Within PBEsol on r2SCAN+rVV10 geometries, a free-standing (111) film of 6 cation layers cut from polar orthorhombic (Pca21) ZrO2 (polar axis c, 1×2 cell, with 2 × (OH⁻ added on the positive face and H⁺ added on the negative face), doped with 1 Si for Zr per 92 Å² cell, dopants in the outermost cation layer at the polarization's negative face) (remark: not checked against measurements) is found to have a Si incorporation energy with uptake of α-cristobalite SiO2 and release of monoclinic ZrO₂ of 0.692 eV per Si.
Within r2SCAN on r2SCAN+rVV10 geometries, a free-standing Hf₀.₅Zr₀.₅O₂ slab (parent phase: tetragonal P42/nmc, orientation: (101), cation layers: 6) (indexed on a 3.6 × 3.6 × 5.2 Å cell, Hf and Zr in alternate planes, with 2 H2O taken up on each face, doped with 1 Si for Hf per 45 Å² cell, dopants in the second cation layer at the face with the higher vacuum level before doping) (remark: not checked against measurements) is found to have a Si incorporation energy with uptake of α-cristobalite SiO2 and release of monoclinic HfO₂ of 0.564 eV per Si.
Within r2SCAN+rVV10, an isolated (0001)-oriented La₂O₃ film with 6 cation layers, taken from the hexagonal P-3m1 structure (indexed on a 3.9 × 3.9 × 6.1 Å cell, 2×2 cell, bare, doped with 1 Si for La and 1 N for O per 53 Å² cell, dopants in the outermost cation layer) (remark: not checked against measurements; includes a lasting rearrangement of the host) is found to have a solution energy (taking up α-cristobalite and NH3 and giving off hexagonal La2O3 and H2O) of 1.866 eV per Si and a doping-induced shift of the dopant-side vacuum level relative to the far-side vacuum level of -0.46 eV.